- BiCd₂Sr₄Sb₃ (space group Cm): hybrid DFT (HSE06) average distance from Sb to its 2 nearest neighbors 2.974 Å, average distance from Bi to its 2 nearest neighbors 2.932 Å
- Fr8Pd4SbAs3 (space group Imm2): DFT (r2SCAN) average distance from Sb to its 2 nearest neighbors 2.614 Å
- ordered Sr₂ZnSb₀.₅P₁.₅ (space group Cm): hybrid DFT (HSE06) average distance from Sb to its 2 nearest neighbors 2.750 Å, average distance from P to its 2 nearest neighbors 2.492 Å